Crystal; Symmetry; Functional; V/N [Å³ per atom]
NbNi2Al3; P4/mmm; PET-OMat-S (machine-learned potential); 13.6
barium nitride BaN₆; P2₁/m, #11; DFT (PBEsol); 15.8
BaGa3Al; I4mm; MACE-MPA-0 (machine-learned potential); 23.3
cobalt hafnium silicide Co₂HfSi₂; Fmmm, #69; DFT (r2SCAN); 13.1
Lu-Rh-Sn compound LuRhSn; P6̄2m, #189; DFT (PBEsol); 19.6
copper scandium indium oxide Cu₃Sc₂InO₆; C2/m, #12; DFT (r2SCAN); 13.1
potassium actinium bismuth telluride K₂AcBiTe₄; P2/m, #10; SCAN; 39.3
ReMoS₃Te; Pmn2₁, #31; r2SCAN+D3(BJ)-ATM; 19.6
ordered Hf₀.₇₅Ti₀.₂₅Au; Fmm2, #42; MACE-MPA-0 (machine-learned potential); 19.0
Li2CaBr4; C2/m; DFT (r2SCAN); 28.7
SnZrHfS₂Te₃Se; Cm, #8; rVV10; 29.1
Tl₂SeI₄; I4/mmm, #139; PET-MAD-S 1.6 (machine-learned potential); 42.1
ordered Ir₃Te₁.₅S₀.₅; R3, #146; DFT (r2SCAN); 19.1
NiCr2S4; C2/m; MACE-MPA-0 (machine-learned potential); 16.1
Ti-Ni-Pd compound Ti₂NiPd; Cmmm, #65; DFT (PBEsol); 14.0
ordered Sn₀.₃₇₅Si₀.₁₂₅Ge₀.₅C; Fmm2, #42; PET-OMat-S (machine-learned potential); 13.4